Simulation summary

SiO2 on Si0.75Ge0.25(001) pseudomorphic to Si, Si atom (bonded to 4 Si at 2.35 to 2.37 Å; 2.4 Å from the defect's centre; 2.0 Å into the Si0.75Ge0.25 from the interface) at a Si vacancy (charge -1; spin moment 1 μB; 3.4 Å into the Si0.75Ge0.25 from the interface) in a stack | HSE06 hybrid DFT (remark: one small model of the interface; the alloy is an ordered stand-in; atoms move off their sites; a bond of the stack has broken; the defect has rebonded away from its first site) | ground-state IAO charge of Si -0.17 e